Within RPBE//r2SCAN+rVV10, the reaction Hf* + 4 F* + HCl(g) → Hf vacancy + HfF3Cl(g) + HF(g) at a top Hf atom (originally bonded to 6 F) on (-111) HfF4 (1.78 nm^2 surface supercell) (remark: r2SCAN+rVV10 missed its lab check on which materials etch) is found to have a ΔE_overall per atom removed of 1.37 eV.